Computed values

HfTa$_{2}$WC$_{4}$ [P2/m]; HISS+SOC; density of states N(E) averaged over approximately E$_{F}$ ± 0.4 eV 0.247 states/eV per atom
La$_{2}$PdCuGe$_{2}$ [P$\bar{6}$m2], point defect V$_{\mathrm{Ge}}^{0}$ (next to 3 Pd), 24-atom cell; PBEsol (remark: doubtful: the cell's symmetry or starting geometry may have kept it from a lower structure); density of states N(E) averaged over approximately E$_{F}$ ± 0.4 eV 0.579 states/eV per atom
Ti$_{4}$NiC$_{2}$ [Cmcm]; HSE06; density of states N(E) averaged over approximately E$_{F}$ ± 0.4 eV 0.381 states/eV per atom
BaZn$_{2}$Bi$_{2}$ [I4/mmm], point defect V$_{\mathrm{Ba}}^{0}$, 25-atom cell; AM05; density of states N(E) averaged over approximately E$_{F}$ ± 0.4 eV 0.315 states/eV per atom
6R-tantalum disulfide [R3m], point defect Cr$_{\mathrm{Ta}}$ (site 1 of 2), 1 in 8; r2SCAN; density of states N(E) averaged over approximately E$_{F}$ ± 0.4 eV 0.387 states/eV per atom; spin polarization P close to the Fermi level -9.24 %; net spin magnetic moment per cell 4.123 μB; maximum local spin moment 2.662 μB
NbW3S3Se5 [P3m1]; rSCAN; density of states N(E) averaged over approximately E$_{F}$ ± 0.4 eV 0.244 states/eV per atom
AuAg2 [I41/amd], neutral Ag-on-Au antisite, 24-atom cell; TM; density of states N(E) averaged over approximately E$_{F}$ ± 0.4 eV 0.304 states/eV per atom
YNi$_{4}$SnAl$_{2}$ [C2/m]; r2SCAN; density of states N(E) averaged over approximately E$_{F}$ ± 0.4 eV 0.624 states/eV per atom